Q: What does HSE06 give for an interstitial Cu atom in monoclinic hafnium oxide (space group P2_1/c, No. 14) (spin magnetic moments of 1 and 0 μB in charge states +2 and +1, respectively)?
A: The mass-weighted displacement ΔQ between the charge states (+2/+1) is 8.69 amu^½ Å and the largest displacement of an atom between the charge states (+2/+1) is 0.95 Å.

Task: estimate the r2SCAN result for the undissociated screw dislocation in InP (indium phosphide) (space group F-43m, No. 216) (Burgers vector 1/2⟨110⟩, line along ⟨110⟩, core structure: shuffle set, in the middle of a six-membered ring, dipole array with cores 20 Å apart) (remark: this method missed its lab check).
Answer: core energy above that of the lowest structure in r2SCAN 0.010 eV/Å

Task: estimate the B2GP-PLYP-D3(BJ)//ωB97X-D3(BJ) result for the gas-phase ion-pair formation e⁻ + AlBrI → AlBr⁺ + I⁻ + e⁻ (remark: not checked against measurements).
Answer: thermochemical threshold energy at 0 K 7.68 eV

Task: estimate the RPBE result for silicon at the Σ5 [001](310) symmetrical tilt grain boundary in fcc rhodium (solute coverage 1.09 atoms/nm²) (remark: the same calculation in r2SCAN missed its lab check).
Answer: segregation energy from its most stable site in bulk Rh (negative if bound) (most stable site) -0.66 eV

Task: estimate the B2GP-PLYP-D3(BJ)//ωB97X-D3(BJ) result for the gas-phase ion-pair formation e⁻ + BMe(NH2) → BMe⁺ + NH2⁻ + e⁻ (remark: not checked against measurements).
Answer: thermochemical threshold energy at 0 K 12.60 eV

Q: What does rev-vdW-DF2//r2SCAN+rVV10 give for Ti(OiPr)4 adsorbed on bare rutile SnO2(110) (molecularly adsorbed at 0.58 per nm²) (remark: not checked against measurements; depends on the slab's thickness)?
A: The adsorption energy (negative if bound) is -2.71 eV.

Task: estimate the scalar-relativistic r2SCAN result for an isolated K⁰–Ge⁰ atom pair (interaction energy as a fraction of the bare internuclear repulsion, lowest state identified) (remark: not checked against measurements).
Answer: screening function (1.8 Å apart) 0.000994, screening function (2 Å apart) 0.000515, screening function (2.2 Å apart) 0.000124, screening function (2.4 Å apart) -0.000181 and screening function (2.6 Å apart) -0.000384

Q: What does HSE06 ΔSCF on r2SCAN+rVV10 geometries give for a Zr atom (in Cl2HOZr; bonded to O and 2 Cl, and to 2 O of the surface) of the adsorbed product of the step O-ZrCl3* + H2O → O-ZrCl2(OH)* + HCl (earlier: ZrCl4 binds at O-H and loses Cl as HCl) on SiO2(101) (α-cristobalite, single SiOH: 4.9 nm⁻²) (surface coverage 0.61 nm⁻²) (remark: its lab check passed, but had no case like this; its calibration, in a metal, may not carry over; the product may have lower forms; less sure for a transition metal in a compound)?
A: The core-level Zr 3d5/2 binding energy (from the vacuum level of the adsorbate-free surface, calibrated to one measured line) is 187.98 eV.

Q: What does HSE06 give for a Ru atom occupying a Ga lattice site in GaAs (gallium arsenide) (spin magnetic moments of 1 and 2 μB in charge states 0 and -1, respectively) (remark: the spin is unsure)?
A: The mass-weighted displacement ΔQ between the charge states (0/-1) is 2.76 amu^½ Å and the largest displacement of an atom between the charge states (0/-1) is 0.12 Å.

Task: estimate the RPBE//rev-vdW-DF2 result for the reaction SiCH3* + H* → CH4* + Si* on Si-terminated PtSi(011) (axes b < a < c).
Answer: activation barrier from the separately adsorbed reactants 2.08 eV

Q: What does r2SCAN give for an extra Ca atom in OSG (SiCOH) with a CH3:Si ratio of 1:3 (average of the lowest-energy sites of the cells) (remark: not checked against measurements; the glass is a bond-switching model)?
A: The transition level above valence band (+2/0) is 3.64 eV.

Q: What does HSE06 give for a N vacancy adjacent to an O atom occupying a N lattice site in AlN (aluminum nitride) (charge +1, spin 1/2, about Cs symmetry, nucleus: O with 4 Al at 1.90 to 1.99 Å, part of the defect, 1.99 Å from the atom with the most spin)?
A: The net p spin on the atom (in its PAW sphere) is 0.035 electrons.

Task: estimate the LAK on r2SCAN geometries result for an O atom (bonded to 1 In, 1 Ga and 1 Zn; to 2 In, 1 Ga and 1 Zn without the defect; 2.68 Å from the defect) at an O vacancy (charge +2; the missing O was bonded to 2 In and 1 Ga; nearest metals In at 2.2 Å, Ga at 2.5 Å, Zn at 3.2 Å, Zn at 3.3 Å and In at 3.3 Å) in amorphous indium gallium zinc oxide with an atomic ratio of In:Ga:Zn = 5:1:6 (remark: such values missed their lab check; a learned potential made the glass; includes a lasting rearrangement of the glass).
Answer: quadrupole coupling C_Q of ¹⁷O 4.20 MHz

Q: What does ωB97M-V//ωB97X-D3(BJ) give for the gas-phase protolysis MoCp(CO)2(NO) + HCl → MoCl(CO)2(NO) + CpH (remark: this method missed its lab check on activation energies)?
A: The activation enthalpy at 298 K (from separated reactants, singlet path) is 112.4 kJ/mol.

Task: estimate the HSE06//r2SCAN+rVV10 result for the reaction Cl(surface) + HF(g) → F(surface) + HCl(g) on Si0.5Ge0.5(100)-(2×1) with one Cl per dimer atom, after F substitution of 1.6 Cl per nm² (surface unit cell of 1.23 nm²) (remark: r2SCAN+rVV10 missed its lab check on metals; one random arrangement of the alloy).
Answer: mean reaction energy (from zero up to this coverage) -0.20 eV and mean reaction energy (from 0.8 per nm² up to this coverage) -0.19 eV

Task: estimate the transition-state theory on optB88-vdW//r2SCAN+rVV10 result for the reaction AcOH → C2H3O2* + H* (by C-H scission; AcOH = acetic acid) on clean Co(0001) (0.84 nm² slab cell, gas phase at 10 Pa) (remark: r2SCAN+rVV10 missed its lab check on sticking probabilities; assumes that the H is carried off; with estimated vibrations).
Answer: log10 of the net rate per site in s⁻¹, ignoring competing reactions (150 °C) -0.8, log10 of the net rate per site in s⁻¹, ignoring competing reactions (250 °C) -0.6, log10 of the net rate per site in s⁻¹, ignoring competing reactions (350 °C) -0.4 and log10 of the net rate per site in s⁻¹, ignoring competing reactions (450 °C) -0.3